Simulation summary

HSE06 ΔSCF on r²SCAN+rVV10 geometries run on clean α-Al2O3(0001), C atom (bonded to O and Co; one of 2 alike) of intact adsorbed CoCp(CO)2, coverage 0.73 × 10¹⁴ cm⁻² (remark: not checked against measurements; less sure, as electrons probably drifted into a level that the hole pulls down) finished: core-level C 1s binding-energy shift (relative to C bonded to O and Co in gaseous CoCp(CO)2) = 0.43 eV